DFT results

- Pd2Ni2AgIn5 (P3m1), neutral In vacancy (site 4 of 5), 30-atom cell: DFT-LDA density of electronic states g(E) within roughly 0.4 eV on either side of the Fermi level 0.459 states/eV per atom